First-principles data

Within r2SCAN+rVV10, Mo(CO)₆ on bare TiN(111) (Ti termination) (molecular adsorbate, areal density 1.08 nm⁻²) (remark: the slab's magnetism is unchecked; the slab's magnetism is probably much exaggerated) is found to have a shortest Mo_ads–Ti_surf bond distance of 2.66 Å, a shortest O_ads–Ti_surf bond distance of 2.04 Å, a shortest C_ads–Ti_surf bond distance of 2.10 Å, a largest change in d(Mo–C) from the free to the adsorbed molecule of 0.333 Å and a largest change in d(C–O) from the free to the adsorbed molecule of 0.265 Å.